First-principles data

According to HSE06, LuCuSi (P6_3/mmc, no. 194) has a lowest zone-center optical phonon frequency (negative if imaginary) of -53.58 cm⁻¹.
At the PBEsol level, Ru2ZnP (P4/mmm) shows a lowest zone-center optical phonon frequency (negative if imaginary) of 77.03 cm⁻¹.
According to PBEsol, W3VC4 (Amm2) has a lowest zone-center optical phonon frequency (negative if imaginary) of 171.2 cm⁻¹, a λ of 0.411 and a 300 K electron mean free path of 6.497 nm.
At the r2SCAN+D3(BJ)-ATM level, Ca3Ta2O8 (C2/m, no. 12) (with the lattice vectors of Ca3V2O8) shows a lowest zone-center optical phonon frequency (negative if imaginary) of -126.6 cm⁻¹, a mean high-frequency relative permittivity of 3.627 and a zero-frequency electronic refractive index (directional average) of 1.905.
At the PBEsol level, NbCoGa2 (P4/mmm) (-1% uniaxial strain along [100]) shows a lowest zone-center optical phonon frequency (negative if imaginary) of 122.4 cm⁻¹.
According to HSE06, Ta5W (C2/m, no. 12) has a lowest zone-center optical phonon frequency (negative if imaginary) of 102.6 cm⁻¹.
At the PET-OMAD-S (machine-learned potential) level, La2SnSe4 (C2/m, no. 12) shows a lowest zone-center optical phonon frequency (negative if imaginary) of 35.95 cm⁻¹.
At the r2SCAN level, Ga4NP2Sb (R3m) (on the lattice of Ga4NP2As) shows a lowest zone-center optical phonon frequency (negative if imaginary) of 34.25 cm⁻¹.
At the PBEsol level, CdHg3Te4 (I-42m) (+6.75% shear strain between [001] and [110]) shows a lowest zone-center optical phonon frequency (negative if imaginary) of 20.29 cm⁻¹.
According to HSE06, MgHgTe2 (P3m1, no. 156) has a lowest zone-center optical phonon frequency (negative if imaginary) of 20.97 cm⁻¹.
According to r2SCAN, Mg6SSe2Te3 (Pm, no. 6) (-2.4% biaxial strain parallel to (100)) has a lowest zone-center optical phonon frequency (negative if imaginary) of 38.16 cm⁻¹, a mean high-frequency relative permittivity of 4.654 and a zero-frequency electronic refractive index (directional average) of 2.157.
According to PBEsol, Gd2La2ON3 (Pm, no. 6) has a lowest zone-center optical phonon frequency (negative if imaginary) of 94.27 cm⁻¹.
According to PET-OMat-S (machine-learned potential), AlYSn2 (I4/mmm, no. 139) (with the lattice vectors of MgYSn2) has a lowest zone-center optical phonon frequency (negative if imaginary) of 82.94 cm⁻¹.
At the r2SCAN+D3(BJ) level, MgVAsO2F8 (Cm, no. 8) shows a lowest zone-center optical phonon frequency (negative if imaginary) of 37.47 cm⁻¹.
At the PBEsol level, MoB3 (R-3m, no. 166) shows a lowest zone-center optical phonon frequency (negative if imaginary) of 254.8 cm⁻¹.
At the PBEsol level, InAl3B2P6 (P3m1, no. 156) shows a lowest zone-center optical phonon frequency (negative if imaginary) of 47.20 cm⁻¹.